{"formula": "reaction Ru(PhEt)(chd)* + O* → Ru(PhEt)* + cyclo[CH(O)CH2CH2CHCHCH]* on Ru(0001) precovered with 5.0 O per nm²", "case": "1.59 nm² cell, PhEt: ethylbenzene, chd: 1,3-cyclohexadiene", "xc": "harmonic transition-state theory on optB88-vdW//rev-vdW-DF2", "remark": "the same calculation in rev-vdW-DF2 missed its lab check on clean surfaces' barriers; the barrier may be too high, as the path starts above the reactants' lowest state; the path may rise further; only an estimate, as no saddle converged; may be too fast, as any rise to the separated fragments isn't counted", "log10 of the forward rate constant in s⁻¹ (200 °C, per site at unit coverages)": -11.8, "log10 of the forward rate constant in s⁻¹ (300 °C, per site at unit coverages)": -7.1, "log10 of the forward rate constant in s⁻¹ (400 °C, per site at unit coverages)": -3.7}
{"formula": "the reaction HCOOH* → CHOH* + O* on Mo(321) precovered with 6.3 Br per nm²", "case": "1.11 nm² cell", "xc": "harmonic transition-state theory on rev-vdW-DF2", "remark": "this method missed its lab check on clean surfaces' barriers", "log10 of the forward rate constant in s⁻¹ (200 °C)": 9.7, "log10 of the forward rate constant in s⁻¹ (300 °C)": 10.3, "log10 of the forward rate constant in s⁻¹ (400 °C)": 10.7, "log10 of the backward rate constant in s⁻¹ (300 °C, per site at unit coverages)": -0.7}
{"formula": "reaction Rh(EtCp)(cod)* → Rh(cyclo[C(CHCH3)CHCHCHCH])(cod)* + H* on Rh(111) precovered with 7.6 O per nm²", "case": "1.57 nm² cell, cod: 1,5-cyclooctadiene", "xc": "harmonic transition-state theory on rev-vdW-DF2", "remark": "this method missed its lab check on clean surfaces' barriers; includes a transfer of charge that depends on the cell, and is probably overstated; the layer has a lower arrangement that the search missed; the layer rearranges into a higher form than its reference, and a lower one may exist; the search may have missed a lower arrangement of the layer; may be too fast, as any rise to the separated fragments isn't counted", "log10 of the forward rate constant in s⁻¹ (200 °C)": 5.4, "log10 of the forward rate constant in s⁻¹ (300 °C)": 6.6, "log10 of the forward rate constant in s⁻¹ (400 °C)": 7.4}
{"formula": "the reaction HCOOH* → HCO* + OH* on Ir(100)", "xc": "harmonic transition-state theory on RPBE//rev-vdW-DF2", "log10 of the forward rate constant in s⁻¹ (200 °C)": 6.7, "log10 of the forward rate constant in s⁻¹ (300 °C)": 7.6, "log10 of the forward rate constant in s⁻¹ (400 °C)": 8.2, "log10 of the backward rate constant in s⁻¹ (300 °C, per site at unit coverages)": 6.0, "log10 of the reaction probability per collision from the gas (300 °C)": -7.4}